Computed values

Crystal	Space group	Functional	Magnetic moment per atom [μB/atom]
MoTe6O6F30	#2	r2SCAN+rVV10	0.00
ZnSiAs2	#112	r²SCAN	0.00